Compound; Symmetry; Theory; Remark; Result
Cmcm ZrSi(010) on Fm-3m TiC(100); -; r²SCAN+rVV10; -; "work of separation 2.27 J/m²; shortest distance across 1.90 Å; contact potential -0.0722 eV"
P42/mnm MoO2(001) on P63/mmc InSe(0001); -; r²SCAN+rVV10; this method failed a lab check: work of separation; work of separation 0.683 J/m²
SiGe(110) covered by ZrGe2; -; r²SCAN with HSE06 band edges; -; "electron barrier 0.703 eV; hole barrier 0.331 eV"
SrTl on an a-HfO2 substrate; -; r2SCAN; a learned potential made the glass; "work function of the parted electrode 2.57 eV; unrelaxed work of separation 2.07 J/m²"
AgGaS2(101) covered by CrN(100); -; r²SCAN+rVV10 with HSE06 band edges; -; "valence offset (film less substrate) 0.369 eV; conduction offset (film less substrate) -0.283 eV"
InxAl1−xSb (x = 0.4375)/In0.4375Al0.5625As0.3125Sb0.6875 heterojunction, (001) orientation, at the in-plane lattice constant of In0.4375Al0.5625Sb; -; HSE06 + SOC; -; "electron barrier from the first layer into the second -0.325 eV; hole barrier from the first layer into the second 0.0135 eV; calculated first layer's gap 1.12 eV; calculated second layer's gap 0.806 eV"
I4/mmm OsAl2(001) on Fm-3m BaS(100); -; r²SCAN+rVV10; -; "work of separation 0.827 J/m²; shortest distance across 2.49 Å; interface dipole 1.49 eV"
cubic PbTiO3(100) covered by RuS2(100); -; r²SCAN+rVV10 with HSE06 band edges; -; "valence offset (film less substrate) -0.193 eV; conduction offset (film less substrate) -1.15 eV"
R-3m Bi4Se3(0001) on I-42d CaGeN2(110); -; r²SCAN+rVV10 with HSE06 band edges; this method failed a lab check: a barrier's change between two metals on one substrate; "electron barrier 2.60 eV; hole barrier 1.41 eV"
P-4m2 AlInAs2(100) [zincblende (110)] on I4/mmm SrO2(001); -; r²SCAN+rVV10 with HSE06 band edges; -; "valence offset (film less substrate) 0.675 eV; conduction offset (film less substrate) -2.63 eV"
WTeSe/MoS2 heterobilayer; -; r²SCAN+rVV10; -; "binding energy 17.7 meV/Å²; spacing 3.45 Å; interface dipole -0.0410 eV"
P63mc CdSe(11-20) on Pna21 LiB3O5(100); -; r²SCAN+rVV10; -; "work of separation 0.305 J/m²; shortest distance across 2.27 Å; interface dipole 0.835 eV"
AlTaO4(010) on a Si(111) substrate; -; r²SCAN+rVV10; -; shortest distance across 1.77 Å
TiC(100) on a tetragonal GeO2(100) substrate; -; r²SCAN+rVV10; this method failed a lab check: work of separation; work of separation 0.529 J/m²
SrCaGe(100) on a MgO(100) substrate; -; r²SCAN+rVV10; -; "work of separation 0.421 J/m²; shortest distance across 2.65 Å; interface dipole 0.576 eV"
Au(110) on a SrCN2(01-12) substrate; -; r²SCAN+rVV10; -; "shortest distance across 2.32 Å; interface dipole 1.72 eV"
Cu(001)/Al-terminated 211 MAX-structured Ti2AlN(0001); -; r²SCAN+rVV10; -; "work of separation 3.53 J/m²; work of adhesion (at most twice the metal's surface energy) 3.53 J/m²; contact angle 41.5 degrees; spacing 1.95 Å"
F-43m InP(110) on Fm-3m SrF2(110); -; r²SCAN+rVV10; -; "work of separation 0.720 J/m²; shortest distance across 2.27 Å; interface dipole 2.01 eV"
ZnO(10-10) covered by ZnO2H2(101); -; r²SCAN+rVV10 with HSE06 band edges; -; "valence offset (film less substrate) -1.02 eV; conduction offset (film less substrate) 1.38 eV"
PdSi(011) on a PdGe(011) substrate; -; r²SCAN+rVV10; -; "work of separation 2.62 J/m²; shortest distance across 2.46 Å; contact potential 0.0442 eV"
monolayer MoTe2 on ZrSiS; -; r²SCAN+rVV10; -; "unrelaxed work of separation 0.308 J/m²; spacing 3.50 Å; work function of the contact 4.82 eV; change of vacuum level on adding the sheet -0.0410 eV"
HfN(100) on a Ca2Ta2O7(100) substrate; -; r²SCAN+rVV10; -; "shortest distance across 1.99 Å; interface dipole -1.13 eV"
Pd3Sn(111) on a CuAu3(111) substrate; -; r²SCAN+rVV10; -; "work of separation 2.75 J/m²; shortest distance across 2.75 Å; contact potential -0.436 eV"
SnO2(100) covered by KLaTe2(10-14); -; r²SCAN+rVV10 with HSE06 band edges; -; "valence offset (film less substrate) 3.08 eV; conduction offset (film less substrate) 2.18 eV"
Fm-3m PbSe(110) on I41/amd ZrSiO4(100); -; r²SCAN+rVV10; -; "work of separation 0.898 J/m²; shortest distance across 2.34 Å; interface dipole -0.557 eV"
Ge(100) covered by Ca4Al6O13(100); -; r²SCAN+rVV10 with HSE06 band edges; -; "valence offset (film less substrate) -3.97 eV; conduction offset (film less substrate) 0.954 eV"
rhombohedral Co2Fe3In3; R3m, #160; r2SCAN; -; "density 8.88 g/cm³; energy above competing phases 350 meV/atom; cohesive energy 3.60 eV/atom; states at Fermi level 0.55 per eV per atom"
Pd(111) on a VIr3(111) substrate; -; r²SCAN+rVV10; -; "work of separation 4.74 J/m²; shortest distance across 2.69 Å; contact potential -0.0951 eV"
orthorhombic As2Ga2O7Sr; Pnma, #62; HSE06; -; calculated band gap 4.4 eV
SrBi2O4(100) covered by Gd3NbO7(100); -; r²SCAN+rVV10 with HSE06 band edges; 4f levels left out; "valence offset (film less substrate) -0.209 eV; conduction offset (film less substrate) 0.517 eV"
Pd2B(010) deposited on BaZrN2(001); -; r²SCAN+rVV10 with HSE06 band edges; this method failed a lab check: a barrier's change between two metals on one substrate; "electron barrier 0.950 eV; hole barrier 1.03 eV"
monolayer BiOBr on Al(110); -; r²SCAN+rVV10; -; "unrelaxed work of separation 0.307 J/m²; spacing 3.04 Å; work function of the contact 4.00 eV; change of vacuum level on adding the sheet 0.307 eV"